formula, system, theory, remark, result
oxygen vacancy near the interface between Al2O3 and In-terminated InP(001), "0.1 Å into the amorphous Al2O3 from interface 1, the upper cation-terminated (001) face of InP against Al2O3", HISS, one site in one model; a metastable level in HSE06; includes a wider rearrangement of the stack; a lower structure may be missing; the same calculation in HSE06 missed its lab check, defect transition level (+2/+1) above E_V of InP 0.77 eV
phosphorus vacancy near the interface of HfO2 with the In-terminated (001) surface of InP, "2.0 Å into the InP from interface 2, the lower cation-terminated (001) face of InP against HfO2, at a site bonded to 4 In", TASK, one site in one model; the defect moves or rebonds away from this site; includes a wider rearrangement of the stack; not converged with the cell's size; the same calculation in HSE06 missed its lab check, defect transition level (-1/-3) above E_V of InP 1.62 eV